Calculated properties

CoTi (Pm-3m, cubic)
functional: DFT-PBE
remark: without LO-TO splitting
highest phonon wavenumber at q = 0 (without LO–TO splitting): 228 1/cm